Simulation summary

Q: What does DFT (r2SCAN) give for an Co atom inserted into amorphous Al2SiO5 (q = 0, average of the lowest-energy sites of the cells) (remark: not checked against measurements; a learned potential made the glass)?
A: The E_sol vs. bulk Co is 2.67 eV and the solution energy relative to an isolated Co atom is -1.95 eV.

Task: estimate the RPBE on r²SCAN geometries result for an La atom inserted into amorphous Ta50C25N25 (initial guess: largest voids, structure relaxed, mean across sites) (remark: not checked against measurements; a learned potential made the glass; an estimate, as the glass settled further at some sites).
Answer: E_sol vs. bulk La 0.73 eV

Task: estimate the PBEsol on r²SCAN geometries result for a Mn atom occupying a B lattice site (MnB) in ZrB2 [P6/mmm] (chemical potentials bounded by the elemental phases or spontaneous vacancy formation, competing compounds not considered) (remark: not checked against measurements; may not be converged with the cell's size).
Answer: solution energy of Mn under Zr-rich conditions, relative to bulk Mn 3.32 eV and solution energy of Mn under B-rich conditions, relative to bulk Mn 4.94 eV

Q: What does optB86b-vdW on r²SCAN geometries give for an Y atom occupying a Ni lattice site (YNi) in Ni3Si [Pm-3m] (remark: not checked against measurements)?
A: The solution energy of Y relative to bulk Y and bulk Ni is 1.94 eV.

Q: What does HSE06 on r²SCAN geometries give for an extra Na atom in amorphous HfO2 (charge +1, Fermi level at mid-gap, mean over cells' lowest sites) (remark: not checked against measurements; a learned potential made the glass; the glass settled further in some cells)?
A: The solution energy relative to an isolated Na atom is -2.61 eV.

Task: estimate the PBEsol on rescaled r²SCAN geometries result for O at an interstitial site (O_i) in MoP [P-6m2] (ground-state configuration, O adjacent to 3 Mo and 6 P, O2 gas as the O reservoir) (remark: not checked against measurements).
Answer: E_sol (no ZPE) 0.31 eV and solution energy including r2SCAN zero-point energy 0.36 eV

Task: estimate the DFT (r2SCAN) result for Sn at an interstitial site (Sn_i) in Nb4N3 [I4/mmm] (remark: not checked against measurements).
Answer: E_sol(Sn) vs. bulk Sn 7.57 eV

Task: estimate the DFT (r2SCAN) result for an Ag atom occupying an Ir lattice site (AgIr) in IrSi [Pnma] (chemical potentials bounded by the elemental phases or spontaneous vacancy formation, competing compounds not considered) (remark: not checked against measurements).
Answer: solution energy of Ag under Ir-rich conditions, relative to bulk Ag 1.55 eV and solution energy of Ag under Si-rich conditions, relative to bulk Ag 0.09 eV

Task: estimate the PBEsol on rescaled r²SCAN geometries result for Cl at an interstitial site (Cl_i) in NbC [Fm-3m] (minimum-energy position, for HCl decomposing to dissolved Cl and free H2) (remark: not checked against measurements; the defect's cell may have distorted, which slightly raises its energy; the small cell strains the interstitial, raising its energy).
Answer: E_sol (no ZPE) 7.56 eV and solution energy including r2SCAN zero-point energy 7.57 eV

Task: estimate the DFT (r2SCAN) result for an extra Ca atom in hydrogenated amorphous silicon, with 10% H (charge +2, Fermi level at mid-gap, mean over cells' lowest sites) (remark: not checked against measurements; a learned potential made the glass; the glass settled further in some cells).
Answer: E_sol vs. bulk Ca -1.35 eV and solution energy relative to an isolated Ca atom -3.45 eV

Q: What does optB86b-vdW on r²SCAN geometries give for a Mg atom occupying a Sc lattice site (MgSc) in AlSc [Pm-3m] (chemical potentials bounded by the elemental phases or spontaneous vacancy formation, competing compounds not considered) (remark: not checked against measurements)?
A: The solution energy of Mg under Sc-rich conditions, relative to bulk Mg is 0.87 eV and the solution energy of Mg under Al-rich conditions, relative to bulk Mg is -0.08 eV.

Q: What does PBE0-D3(BJ) on r²SCAN+rVV10 geometries give for one H2 molecule in MgAl2O4 (amorphous) (guest in the most stable position of one cell, its centre 2.45 Å from the nearest atom of the empty glass, nearest guest–host pair H–O at 2.28 Å) (remark: not checked against measurements; a learned potential made the glass)?
A: The insertion energy (from the gas phase, negative when bound) is 0.07 eV.

Task: estimate the DFT (r2SCAN) result for interstitial Sn in ZrC [Fm-3m] (remark: not checked against measurements; it pushes an atom of C off its site).
Answer: E_sol(Sn) vs. bulk Sn 8.61 eV

Task: estimate the DFT (r2SCAN) result for an Ag atom occupying an O lattice site (AgO) in IrO2 [P42/mnm] (remark: not checked against measurements).
Answer: solution energy of Ag relative to bulk Ag and O2 6.84 eV

Q: What does RPBE on rescaled r²SCAN geometries give for O at an interstitial site (O_i) in HfB2 [P6/mmm] (ground-state configuration, O adjacent to 1 B, O2 gas as the O reservoir) (remark: not checked against measurements)?
A: The E_sol (no ZPE) is 2.28 eV and the solution energy including r2SCAN zero-point energy is 2.37 eV.

Q: What does RPBE on rescaled r²SCAN geometries give for He trapped at a vacancy in W [Pm-3n] (the lowest of the inequivalent W sites, He next to 14 W, including the vacancy's formation, He taken from He gas) (remark: not checked against measurements)?
A: The E_sol (no ZPE) is 5.40 eV and the solution energy including r2SCAN zero-point energy is 5.48 eV.